First-principles data

bare monoclinic-phase HfO<sub>2</sub> (-111) substrate, C atom (in C6H18N3Sn; bonded to 3 H and N; C-N 1.47 Å; one of 5 alike) of the adsorbed product of the step Sn(NMe2)4 → Sn(NMe2)3* + NMe2*, coverage 0.76 per nm² by r²SCAN ΔSCF on r²SCAN+rVV10 geometries (remark: not checked against measurements; the product may have lower forms) → C 1s CLS w.r.t. C coordinated to 3 H and 1 N in a free Sn(NMe2)4 molecule 0.20 eV, C 1s core-electron binding-energy shift excluding final-state relaxation, relative to C coordinated by 3 H and N in gas-phase Sn(NMe₂)₄ 1.35 eV, final-state (screening) part of the C 1s shift relative to C bonded to 3 H and N in gaseous Sn(NMe2)4 -1.15 eV
α-cristobalite SiO2(101) with 4.9 single silanols per nm², C atom (in C7H9O3Ru; bonded to 3 H and C) of the adsorbed product of the step O-Ru(EtCp)* + O3 → O-Ru(EtCpO3)* (earlier: Ru(EtCp)(dmpd) binds at O-H and loses dmpd as Hdmpd; dmpd = 2,4-dimethylpentadienyl), coverage 0.61 per nm² by PBEsol ΔSCF on r²SCAN+rVV10 geometries (remark: not checked against measurements; the product may have lower forms) → core-level C 1s binding-energy shift (relative to C bonded to 3 H and C in gaseous Ru(EtCp)(dmpd), 1.52 Å from its heavy neighbour) -0.38 eV